{"compound": "orthorhombic Mo1 Nb1 W1", "space_group": "Fmm2", "method": "r²SCAN", "DOS near E_F (about ±0.2 eV) [states/eV per atom]": 0.466, "mean Fermi velocity ⟨v_F⟩ [10⁵ m/s]": 8.093}
{"compound": "beta-Sn(110) surface", "space_group": "I41/amd", "system": "6.3 Å thick layer", "method": "LDA (VWN)", "remark": "doubtful", "DOS near E_F (about ±0.2 eV) [states/eV per atom]": 0.974}